| compound | space group | functional | imaginary dielectric function ε_2 (interband only) at 3 eV | imaginary dielectric function ε_2 (interband only) at 5 eV |
|---|---|---|---|---|
| Y4Rh3Cu | P4/mmm, No. 123 | r2SCAN | 9.9 | 9.2 |